Simulation summary

compound, symmetry, method, direction-averaged coefficient of linear thermal expansion (CLTE) at 300 K [ppm/°C], linear thermal expansivity α averaged over the range 300–1000 K [ppm/°C], fully quasi-harmonic thermal expansion coefficient at 300 K [ppm/°C], average Gruneisen parameter at 300 K, (∂P/∂T)_V at 300 K [MPa/K], volumetric expansion from zero-point vibrations relative to the static lattice [% of volume]
CuHfSiAs, No. 129, DFT (r2SCAN), 10.8, 11.4, 11.5, 1.77, 4.3, 0.45